DFT results

[r2SCAN+rVV10] NdIBr2 (space group C2/m, #12): electron band mass = 0.91 m0
[DFT (r2SCAN)] HfRuSn (space group P-62m, #189): Vzz(Hf) = 11.4 ×10²¹ V/m², EFG asymmetry parameter η at the Hf site = 0.47, Hf quadrupolar coupling magnitude = 926 MHz, highest Hf NQR frequency = 194 MHz, Vzz(Sn) = 16.5 ×10²¹ V/m², EFG asymmetry parameter η at the Sn site = 0.08